Simulation summary

Task: estimate the PBEsol result for the (110) face of cubic niobium monoxide (NbO) in Pm3̄m, No. 221 (film 7.9 angstroms in thickness).
Answer: surface energy γ 2.43 J m⁻²

Task: estimate the r2SCAN+D3(BJ) result for a two-dimensional (2D) nanosheet of monoclinic Hf₂SSe₃ in Pm, No. 6 (1-layer).
Answer: EA 4.97 eV

Task: estimate the PBE result for a neutral native N interstitial (Nᵢ) in trigonal InGaAlN₃ in P3m1, No. 156 (36-atom simulation cell).
Answer: largest host-atom relaxation distance 0.674 Å

Q: What does PBEsol give for the (111) surface of Ag3Zn in Pm-3m (9.2 Å film)?
A: The work function φ is 4.67 eV.

Q: What does MACE-MPA-0 (machine-learned potential) give for a neutral native Sb interstitial (Sbᵢ) in cubic In₃GaSb₄ in P4̄3m, No. 215 (32-atom host supercell, chemical potentials taken from the elemental phases)?
A: The defect formation enthalpy ΔH_f is 2.26 eV.

Q: What does HSE06@PBE give for trigonal HfSiC₂ in P3m1, No. 156?
A: The calculated lowest direct bandgap is 2.133 eV.

Q: What does PBE give for Lu incorporated on the Zr sublattice (LuZr) (8-fold site) in tetragonal HfZr₂TiO₈ in I4̄, No. 82 (doped with 25% lutetium) (remark: doubtful: the moment doesn't fit the electron count, so bands are partly filled on this k-mesh)?
A: The calculated largest spacing between adjacent energy levels near the Fermi level is 3.507 eV and the calculated highest occupied to lowest unoccupied eigenvalue gap is 0.000 eV.

Task: estimate the PBEsol result for the (112̄0) face of hexagonal RbPb₂AsBr₂ in P6̄m2, No. 187 (film 8.6 angstroms in thickness).
Answer: EA 3.31 eV